Calculated properties

SnZrSr<sub>2</sub>O<sub>6</sub> (space group Amm2), under 2 GPa pressure | DFT (PBEsol) | unit-cell parameter a: 8.122 angstrom | lattice parameter b: 5.790 angstrom | unit cell dimension c: 5.790 angstrom | mass per unit volume: 5.869 g/cm^3 | nearest-neighbor distance averaged over all atoms: 2.195 angstrom | mean Sn-site bond distance (CN = 6): 2.034 angstrom